DFT-LDA run on Sc2IrO6 in P42/mnm finished: D(E) averaged from about 0.4 eV below to about 0.4 eV above E_F = 0.608 states/eV per atom
DFT (PBEsol) run on Ta₂Ru in P3̄m1, no. 164 finished: D(E) averaged from about 0.4 eV below to about 0.4 eV above E_F = 0.516 states/eV per atom
DFT (PBEsol) run on PuIr₃B₂ in P6/mmm, no. 191 (remark: doubtful) finished: D(E) averaged from about 0.4 eV below to about 0.4 eV above E_F = 1.014 states/eV per atom, spin polarisation near the Fermi level = 78.91 %
DFT (r2SCAN) run on In₃AlN₂P₂ in P3m1, no. 156, neutral aluminum on the phosphorus site (Al_{P}) (next to 4 In), calculated in a cell of 32 atoms finished: D(E) averaged from about 0.4 eV below to about 0.4 eV above E_F = 0.062 states/eV per atom
r²SCAN+rVV10 run on TiNiAg in I4mm, no. 107 finished: D(E) averaged from about 0.4 eV below to about 0.4 eV above E_F = 0.434 states/eV per atom
DFT (r2SCAN) run on W₄Mo₃CrC₈ in Amm2, no. 38, neutral molybdenum vacancy (V_{Mo}) (site 3 of 3), calculated in a cell of 32 atoms finished: D(E) averaged from about 0.4 eV below to about 0.4 eV above E_F = 0.285 states/eV per atom
rev-vdW-DF2 run on Sc₂TaB₂ in C2/c, no. 15 finished: D(E) averaged from about 0.4 eV below to about 0.4 eV above E_F = 0.775 states/eV per atom
DFT (r2SCAN) run on Y₂PdAg in P4/mmm, no. 123, neutral carbon interstitial defect (Cᵢ), calculated in a cell of 32 atoms finished: D(E) averaged from about 0.4 eV below to about 0.4 eV above E_F = 0.633 states/eV per atom